Computed values

strained cells' levels (r2SCAN, without spin-orbit coupling) run on ZnSr2N2 (I4/mmm), temperature: 300, bands: hse06, carriers: holes, doping: 19 finished: deformation potential E_def of the valence band = 2.0 eV
strained cells' levels (r2SCAN, without spin-orbit coupling) run on BeLi6O4 (P63mc), temperature: 300, bands: hse06, carriers: holes, doping: 19 finished: deformation potential E_def of the valence band = 2.2 eV
strained cells' levels (r2SCAN, without spin-orbit coupling) run on InTiSbO6 (P42nm), temperature: 300, bands: hse06, carriers: holes, doping: 19 finished: deformation potential E_def of the valence band = 1.2 eV
strained cells' levels (r2SCAN, without spin-orbit coupling) run on RhLiS2 (R-3m), temperature: 300, bands: hse06, carriers: holes, doping: 19 finished: deformation potential E_def of the valence band = 0.6 eV
strained cells' levels (r2SCAN, without spin-orbit coupling) run on BeZnI4 (I-4), temperature: 300, bands: hse06, carriers: holes, doping: 19 finished: deformation potential E_def of the valence band = 1.9 eV
strained cells' levels (r2SCAN, without spin-orbit coupling) run on Cu2ZnSiS4 (Pmn21), temperature: 300, bands: hse06, carriers: holes, doping: 19 finished: deformation potential E_def of the valence band = 1.3 eV
strained cells' levels (r2SCAN, without spin-orbit coupling) run on NbHS2 (R3m) finished: deformation potential E_def of the valence band = 1.5 eV
strained cells' levels (r2SCAN, without spin-orbit coupling) run on CuSiPS (Pca21), temperature: 300, bands: hse06, carriers: holes, doping: 19 finished: deformation potential E_def of the valence band = 1.4 eV
strained cells' levels (r2SCAN, without spin-orbit coupling) run on AlBaGeH (P3m1), temperature: 300, bands: hse06, carriers: holes, doping: 19 finished: deformation potential E_def of the valence band = 2.6 eV
strained cells' levels (r2SCAN, without spin-orbit coupling) run on Ge2BiP3 (Pnma), temperature: 300, bands: hse06, carriers: holes, doping: 19 finished: deformation potential E_def of the valence band = 2.3 eV
strained cells' levels (r2SCAN, without spin-orbit coupling) run on PdCl2 (C2/m), temperature: 300, bands: hse06, carriers: holes, doping: 19 finished: deformation potential E_def of the valence band = 1.1 eV
strained cells' levels (r2SCAN, without spin-orbit coupling) run on GeP2 (Pmc21), temperature: 300, bands: hse06, carriers: holes, doping: 19 finished: deformation potential E_def of the valence band = 2.4 eV
strained cells' levels (r2SCAN, without spin-orbit coupling) run on LiRhSeS (P-3m1), temperature: 300, bands: hse06, carriers: holes, doping: 19 finished: deformation potential E_def of the valence band = 0.7 eV
strained cells' levels (r2SCAN, without spin-orbit coupling) run on CuZn2AlS4 (I-4), temperature: 300, bands: hse06, carriers: holes, doping: 19 finished: deformation potential E_def of the valence band = 0.8 eV
strained cells' levels (r2SCAN, without spin-orbit coupling) run on Pb2TeI2 (R-3m), temperature: 300, bands: hse06, carriers: holes, doping: 19 finished: deformation potential E_def of the valence band = 3.8 eV
strained cells' levels (r2SCAN, without spin-orbit coupling) run on YBiBr6 (P312), temperature: 300, bands: hse06, carriers: holes, doping: 19 finished: deformation potential E_def of the valence band = 0.8 eV
strained cells' levels (r2SCAN, without spin-orbit coupling) run on LaH3 (P63cm), temperature: 300, bands: hse06, carriers: holes, doping: 19 finished: deformation potential E_def of the valence band = 0.3 eV
strained cells' levels (r2SCAN, without spin-orbit coupling) run on Be4ZnS5 (C2) finished: deformation potential E_def of the valence band = 1.6 eV
strained cells' levels (r2SCAN, without spin-orbit coupling) run on MoSeS (P63mc), temperature: 300, bands: hse06, carriers: holes, doping: 19 finished: deformation potential E_def of the valence band = 4.1 eV
strained cells' levels (r2SCAN, without spin-orbit coupling) run on AlGaAcH (P3m1), temperature: 300, bands: hse06, carriers: holes, doping: 19 finished: deformation potential E_def of the valence band = 3.8 eV
strained cells' levels (r2SCAN, without spin-orbit coupling) run on LiAsSeS (Cc) finished: deformation potential E_def of the valence band = 3.3 eV
strained cells' levels (r2SCAN, without spin-orbit coupling) run on ZnCdGeS4 (I-4) finished: deformation potential E_def of the valence band = 1.1 eV
strained cells' levels (r2SCAN, without spin-orbit coupling) run on Al4O9B2 (Cmc21), temperature: 300, bands: hse06, carriers: holes, doping: 19 finished: deformation potential E_def of the valence band = 1.4 eV
strained cells' levels (r2SCAN, without spin-orbit coupling) run on TiPb2GeO6 (I4mm), temperature: 300, bands: hse06, carriers: holes, doping: 19 finished: deformation potential E_def of the valence band = 2.4 eV
strained cells' levels (r2SCAN, without spin-orbit coupling) run on ordered Ga0.5Al0.5S (P3m1), temperature: 300, bands: hse06, carriers: holes, doping: 19 finished: deformation potential E_def of the valence band = 3.7 eV
strained cells' levels (r2SCAN, without spin-orbit coupling) run on PdBe2S3 (P-4m2) finished: deformation potential E_def of the valence band = 0.6 eV
strained cells' levels (r2SCAN, without spin-orbit coupling) run on InTiTaO6 (P42nm), temperature: 300, bands: hse06, carriers: holes, doping: 19 finished: deformation potential E_def of the valence band = 1.5 eV